DFT results

baddeleyite-type HfO2, interstitial Mo atom, +2 charge state, spin-1, near-Ci geometry | PBEsol on HSE06 geometries (remark: the ground state is unsure) | summed spin population Σρ(Hf): 0.08 electrons | summed spin population Σρ(Mo): 1.43 electrons | summed spin population Σρ(O): 0.50 electrons